First-principles data

With DFT (PBEsol), we obtain for the Al_Mo defect in an MIM stack of amorphous Al2O3 between Mo(110) electrodes with an excess of 6.2 O/nm² (1.0 Å from the outermost electrode layer at interface 1, site with 6 Mo + 3 O nearest neighbours, areal density 8.9×10¹³ cm⁻²) (remark: one site in one model; only its sign was checked against measurements) an electron injection barrier shift (positive = EWF increase) of -0.04 eV.

Calculations on the etch step (*O)3Si(OH) + HF(g) + NH3(g) → (*O)2SiF(OH) + *OH + NH3(g) (HF breaking the Si-O back bond, with NH3 as the proton's relay) on OH-terminated α-cristobalite SiO2(101) (4.9 single silanols/nm²) (A = 1.63 nm² per surface cell) with r2SCAN+rVV10 (remark: the saddle covers only a later part of the step) yield a lower limit of the imaginary vibrational frequency at the transition state of 32 1/cm.

With HSE06-D3(BJ)//r2SCAN+rVV10, we obtain for the reaction H* + H* → H2(g) (recombinative desorption) at facing atoms of two dimer rows (Si-H and Ge-H) on Si(001)-2x1:H (lateral cell area of 2.36 nm²) (remark: r2SCAN+rVV10 missed its lab check on barriers; the path was followed in a higher electronic state) a ΔE‡ of 2.36 eV and an Ea,rev (from adsorbed products) of 0.34 eV.

Calculations on gaseous GaH(NH2)2⁺ (doublet, cation of: diamidohydridogallium) with ωB97X-D3(BJ) yield a lowest integrated Hirshfeld spin density on an amido (NH2) ligand of 0.07 and a highest Hirshfeld spin population ρ_spin on a single NH₂ ligand of 0.92.

Calculations on Be-substituted rocksalt MgO (4 Be_Mg per 16-f.u. cell) (one quasi-random cell, (111) film clamped to the lattice of TiN, space group P1, pseudocubic axes a ≤ b ≤ c) with r2SCAN+rVV10 (remark: this method missed its lab check; for one orientation of the dopants; r2SCAN+rVV10 missed a lab check of how strain shifts anatase's soft mode) yield an a-axis soft-mode frequency of 398 1/cm, an ω_soft (E ∥ b) of 364 1/cm, a frequency of the soft mode polarized along c of 364 1/cm, a soft-mode fraction of the ionic dielectric tensor component ε_ion,aa of 0.08, a soft-mode fraction of the ionic dielectric tensor component ε_ion,bb of 0.06 and a soft-mode fraction of the ionic dielectric constant along c of 0.06.

Calculations on the aqueous equilibrium [Ce(OH)2(H2O)5]⁺ ⇌ [Ce(OH)3(H2O)3] + H2O + H⁺ with ωB97M-V/SMD//B3LYP-D4 with 12 explicit outer waters (remark: this method missed its lab check; the method's mean absolute error on like measurements is 1.6 log units) yield a pK_a at 25 °C of 11.0 and a standard Gibbs free energy change for the reaction at 25 °C of 62.6 kJ/mol.

Calculations on substitutional Cu at the Ni site 4.2 Å below the Al/Ni-terminated NiAl(110) surface with r2SCAN+rVV10 on rescaled rev-vdW-DF2 geometries (remark: the same calculation in rev-vdW-DF2 missed its lab check on pure metals) yield a reaction energy for substituting Cu for Ni, consuming solid Cu and forming ferromagnetic solid Ni of 0.82 eV.

With r2SCAN + Landauer transport, we obtain for the asymmetric 48.9° grain boundary (1 -4 0)/(-10 -2 7) (Σ51) in bcc W (remark: this method missed its lab check) a resistance–area product (RA) of 1.66 fΩ m², a mean electron reflection probability for incidence from the (1 -4 0) grain of 59.8 %, a mean electron reflection probability for incidence from the (-10 -2 7) grain of 57.3 % and a Landauer–Büttiker conductance per unit area of 0.3517 ×10¹⁵ S/m².

Calculations on AlMe2Cl adsorbed on 4H-SiC(0001), with one OH on each top Si atom (not dissociated, surface concentration 1.02E14 cm-2) with RPBE-D3//r2SCAN+rVV10 (remark: not checked against measurements; an idealized termination; counts from the monomer, though the vapour can be largely dimers) yield an electronic adsorption energy ΔE_ads, exothermic negative of -0.76 eV.

Calculations on interstitial oxygen in amorphous indium gallium zinc oxide (In:Ga:Zn = 2:1:1) (at a site where it rests at charge 0 as a peroxide ion, with O bonded to Ga at 1.87 Å, In at 2.22 Å, and O bonded to Zn at 2.12 Å, In at 2.13 Å, In at 2.50 Å) with DD-PBE0 (remark: a learned potential made the glass; not checked against measurements, and a related check on crystals missed; a single hole may be bound too weakly; one site in one model; includes a lasting rearrangement of the glass) yield an effective correlation energy U_eff of -0.62 eV.

With DFT (r2SCAN), we obtain for a Zn atom (bonded to 4 O; 3.50 Å from the defect) at interstitial H (charge +1; as a hydroxyl; nearest metals Ga at 2.5 Å, Zn at 2.6 Å, Ga at 2.8 Å, Ga at 3.4 Å and Zn at 3.5 Å) in amorphous Ga-Zn mixed oxide with a molar Ga-to-Zn ratio of 5:1 (remark: not checked against measurements; a learned potential made the glass; includes a lasting rearrangement of the glass; without the cell's charged background, about 0.2 eV higher per unit of positive charge; with the core hole its sign may differ) an initial-state Zn 1s core-level binding energy shift relative to the Zn average in the defect-free film of 0.84 eV and an initial-state ΔBE(Zn 1s) vs. the same atom without the defect of 0.28 eV.

Calculations on Cd_Ga in wurtzite GaN (M_tot = 1 μ_B at q = 0, M_tot = 0 μ_B at q = -1) with hybrid DFT (HSE06) (remark: such energies were too low in their lab check) yield an Eem^vert (e⁻ capture, initial q = 0) of 2.31 eV and a vertical valence-band-to-defect transition energy, initial charge 0 of 0.90 eV.

Calculations on nitrogen substituting for oxygen in amorphous gallium zinc oxide with Ga:Zn = 1:2 (in place of an O atom that had two Ga neighbors at 1.83 and 1.85 Å and one Zn neighbor at 1.99 Å) with DFT (r2SCAN) (remark: a learned potential made the glass; not checked against measurements, and a related check on crystals missed; a single hole may be bound too weakly; one site in one model) yield an effective correlation energy U_eff of 0.37 eV.

Calculations on the gas-phase dissociative ionization e⁻ + α-terpinene → C7H9 (SMILES CC1=CC=[C]CC1) + iPr⁺ + 2 e⁻ (parent molecule: 1-isopropyl-4-methyl-1,3-cyclohexadiene) with B2GP-PLYP-D3(BJ)//ωB97X-D3(BJ) (remark: this method's mean absolute error is over its lab check's limit) yield a thermochemical threshold at 0 K of 11.58 eV.

With DFT (LDA), we obtain for Lu-doped wurtzite GaN with Lu on 41.7% of cation sites (stress-free, one Ga28Lu20N48 SQS, most favourable unconstrained ferroelectric reversal path identified in a cell of 48 f.u.) (remark: not checked against measurements) a ferroelectric switching barrier of 68.0 meV per formula unit.

Calculations on In-doped wurtzite ZnO with In on 4.17% of cation sites and charge-compensating vacancies on 2.08% of cation sites (relaxed lattice parameters and positions (zero stress), one Zn45In2O48 SQS, no configurational averaging) with r2SCAN+rVV10 (remark: not checked against measurements) yield a kt^2 of 17.6 %.

With hybrid DFT (HSE06), we obtain for a vacancy of Mg next to a vacancy of O in MgO (space group Fm-3m) (charge +1, spin 1/2, about C4v symmetry, nucleus: Mg with 6 O at 2.00 to 2.24 Å, 2.24 Å from the atom with the most spin) (remark: the isotropic part lacks core polarization) a ²⁵Mg isotropic hyperfine coupling constant of 5.58 MHz and a ²⁵Mg axial hyperfine parameter b (A∥ = a + 2b) of -0.82 MHz.

With r2SCAN+rVV10//rev-vdW-DF2, we obtain for an adlayer of O* on ScSi(010) (Sc/Si termination, c < a < b) (lateral cell area: 1.16 nm²) (remark: not checked against measurements; the surface itself rearranges; the program warned about an electronic state) an adsorbate formation energy averaged over the layer, 14.6 nm⁻², with the chemical potential set by O2(g) of -4.42 eV.

Calculations on an isolated pair of neutral Mn and Ge atoms (lowest electronic state found, head-on collision, by centre-of-mass energy) with scalar-relativistic PBE0 (remark: not checked against measurements) yield an apsis of the collision at 1 eV of 1.810 Å, an apsis of the collision at 3 eV of 1.700 Å, an apsis of the collision at 10 eV of 1.497 Å, an apsis of the collision at 30 eV of 1.264 Å, an apsis of the collision at 100 eV of 0.999 Å and an apsis of the collision at 300 eV of 0.767 Å.

With CCSD(T)//ωB97X-D3(BJ), we obtain for the gas-phase insertion TiF4 + SiCl2 → Ti(SiCl2F)F3 (remark: the same calculation in ωB97M-V missed its lab check on transition metals' reaction enthalpies) a reaction enthalpy ΔHr (298 K) of -85.0 kJ/mol.

Calculations on Fe_Ga in corundum-type Ga2O3 (charge state 0, 5 unpaired spins) with DFT (PBEsol) yield a shortest Fe–O distance around Fe (×3) of 1.93 Å, a Fe–O bond-stretching force constant (3 nearest O neighbours) of 6.4 eV/Å², a d(Fe–O) for the 4th–6th nearest O atoms of 2.13 Å and a Fe–O stretching force constant for the 4th to 6th nearest O atoms of 1.3 eV/Å².

Calculations on the gas-phase dissociative electron attachment e⁻ + As(tBu) → As⁻ + tBu with CCSD(T)//ωB97X-D3(BJ) (remark: not checked against measurements) yield a thermochemical threshold at 0 K of 1.30 eV.

Calculations on the gas-phase abstraction SiH2Cl2 + O → SiHCl2 + OH with ωB97X-D3(BJ) yield an O-H distance (new bond, second product) of 0.98 Å, a Mayer bond order (MBO) of the newly formed O–H bond in the second product of 0.99 and a Hirshfeld charge of the oxygen atom in the second product of -0.17 e.

With optB88-vdW//rev-vdW-DF2, we obtain for CHC adsorbed on Al-terminated γ-TiAl(110) (remark: the same calculation in rev-vdW-DF2 missed its lab check) a formation energy (reference species: CH4(g), H2(g)) of 2.04 eV.